## atomic H adsorbed on bare GaAs(110), coverage 0.74 per nm²
r²SCAN+rVV10 results
d_min(H_ads-As_surf): 1.51 Å